Computed values

We ran transition-state theory on rev-vdW-DF2//r2SCAN+rVV10 on tetrakis(dimethylamido)hafnium adsorbed on a full inhibitor layer of bis(dimethylamino)dimethylsilane (bound by SiMe2(NMe2)2 + H* → SiC4H12N* + C2H7N; 0.7 per nm²) on methylated amorphous SiO₂ with 2.8 Si-CH₃/nm² and 1.4 OH/nm² (model of SiOCH) (in-plane cell area 1.45 nm², pressure of the gas 10 Pa) (remark: not checked against measurements; one patch of a glass that a learned potential made; the slab may have a lower form; with estimated vibrations) and found that its log10(θ) at adsorption-desorption equilibrium for the intact molecule, 250 °C, reactions ignored is -9.1.
When (1-ethyl-1,4-cyclohexadiene)(ethylbenzene)ruthenium adsorbed on H-passivated Si(100)-2×1 with each dimer atom bonded to one H (in-plane cell area 1.18 nm², pressure of the gas 10 Pa) is calculated with transition-state theory on HSE06-D3(BJ)//r2SCAN+rVV10 (remark: not checked against measurements), the log10(θ) at adsorption-desorption equilibrium for the intact molecule, 250 °C, reactions ignored is -7.7.
When (1,3-cyclohexadiene)(p-cymene)ruthenium adsorbed on a full inhibitor layer of acetic acid (bound by AcOH → C2H3O2* + ½ H2; 7.6 per nm²), less one molecule per cell, on bare Ru(0001) (1.57 nm² cell, gas at 10 Pa) is calculated with transition-state theory on rev-vdW-DF2//r2SCAN+rVV10 (remark: not checked against measurements; with estimated vibrations), the log10(θ) at adsorption-desorption equilibrium for the intact molecule, 250 °C, reactions ignored is -11.3.
We ran transition-state theory on optB88-vdW//r2SCAN+rVV10 on MoOCl4 adsorbed on a full inhibitor layer of (dimethylamino)trimethylsilane (bound by SiMe3(NMe2) → SiC5H14N* + ½ H2; 2.0 per nm²), less one molecule per cell, on pristine W(110) (in-plane cell area 1.48 nm², pressure of the gas 10 Pa) (remark: not checked against measurements; with estimated vibrations) and found that its log10(θ) at adsorption-desorption equilibrium for the intact molecule, 400 °C, reactions ignored is 0.0.
When TiCl4 adsorbed on a-Al₂O₃ with an OH site density of 7.2 sites/nm² (in-plane cell area 1.11 nm², pressure of the gas 10 Pa) is calculated with transition-state theory on HSE06-D3(BJ)//r2SCAN+rVV10 (remark: not checked against measurements; one patch of a glass that a learned potential made; the slab has a lower form), the log10(θ) at adsorption-desorption equilibrium for the intact molecule, 250 °C, reactions ignored is 0.0.
When tetrakis(dimethylamido)titanium adsorbed on a full inhibitor layer of acetic acid (bound by AcOH + NH2* → C2H3O2* + NH3; 4.3 per nm²) on a-Si₃N₄ with 4.3 NH₂/nm² and 4.3 NH/nm² (in-plane cell area 1.16 nm², pressure of the gas 10 Pa) is calculated with transition-state theory on rev-vdW-DF2//r2SCAN+rVV10 (remark: not checked against measurements; one patch of a glass that a learned potential made; the slab has a lower form; with estimated vibrations), the log10(θ) at adsorption-desorption equilibrium for the intact molecule, 250 °C, reactions ignored is -8.7.
We ran transition-state theory on optB88-vdW//r2SCAN+rVV10 on 1-hexene adsorbed on clean TiN (100) facet (in-plane cell area 1.16 nm², pressure of the gas 10 Pa) (remark: not checked against measurements; crowded by its periodic images) and found that its log10(θ) at adsorption-desorption equilibrium for the intact molecule, 250 °C, reactions ignored is -5.7.
When H2 adsorbed on a full inhibitor layer of trimethoxy(propyl)silane (bound by Si(nPr)(OMe)3 + H* → SiC5H13O2* + CH4O; 1.6 per nm²) on a-Ta₂O₅ with an OH site density of 4.7 sites/nm² (in-plane cell area 1.27 nm², pressure of the gas 10 Pa) is calculated with transition-state theory on ωB97M-V//r2SCAN+rVV10 (remark: r2SCAN+rVV10 missed its lab check on layers' densities and losses; one patch of a glass that a learned potential made; the slab has a lower form), the log10(θ) at adsorption-desorption equilibrium for the intact molecule, 250 °C, reactions ignored is -8.5.
When MoO2Cl2 adsorbed on a full inhibitor layer of (dimethylamino)trimethylsilane (bound by SiMe3(NMe2) + H* → SiC3H9* + C2H7N; 2.5 per nm²), less one molecule per cell, on a-HfO₂ with an OH site density of 6.7 sites/nm² (in-plane cell area 1.19 nm², pressure of the gas 10 Pa) is calculated with transition-state theory on optB88-vdW//r2SCAN+rVV10 (remark: not checked against measurements; one patch of a glass that a learned potential made; with estimated vibrations), the log10(θ) at adsorption-desorption equilibrium for the intact molecule, 400 °C, reactions ignored is -3.7.
When MoO2Cl2 adsorbed on a full inhibitor layer of acetic acid (bound by AcOH + OH* → C2H3O2* + H2O; 4.5 per nm²) on hydroxylated monoclinic ZrO2(-111), with 4.5 bridging OH per nm² (1.33 nm² cell, gas at 10 Pa) is calculated with transition-state theory on HSE06-D3(BJ)//r2SCAN+rVV10 (remark: not checked against measurements; with estimated vibrations), the log10(θ) at adsorption-desorption equilibrium for the intact molecule, 400 °C, reactions ignored is -0.3.
When (dimethylamino)trimethylsilane adsorbed on GaN(0001) with 0.75 ML OH + 0.25 ML H₂O on the surface Ga atoms (in-plane cell area 1.05 nm², pressure of the gas 10 Pa) is calculated with transition-state theory on HSE06-D3(BJ)//r2SCAN+rVV10 (remark: not checked against measurements; the polar slab has an unscreened field; the slab has a lower form), the log10(θ) at adsorption-desorption equilibrium for the intact molecule, 250 °C, reactions ignored is -8.1.
We ran transition-state theory on r2SCAN+rVV10 on dicarbonyl(cyclopentadienyl)(ethyl)ruthenium adsorbed on pristine Cu(111) (in-plane cell area 0.88 nm², pressure of the gas 10 Pa) and found that its log10(θ) at adsorption-desorption equilibrium for the intact molecule, 250 °C, reactions ignored is -5.5.